* Ba4Ce2BiNbO12 (R-3): HSE06 bandgap calculated with spin–orbit coupling (SOC) 2.47 eV
* As9 Bi7 O24 (P1, #1): HSE06 bandgap calculated with spin–orbit coupling (SOC) 3.45 eV